First-principles data

At the r2SCAN+rVV10 level, a surface Al atom (bonded to 8 Al, and to O of the adsorbate; 0.3 Å above the adsorbate-free surface's top heavy atom; one of 2 alike) beside the adsorbed product of the step Cu(acac)2 → Cu(acac)* + acac* on uncovered (111) face of aluminum (coverage 0.91 per nm²) (remark: the product may have lower forms) shows a shortest Al–Al bond length of 2.77 Å, an Al-Al bond length (max) of 3.01 Å and a bond length between surface Al and adsorbate O of 1.83 Å.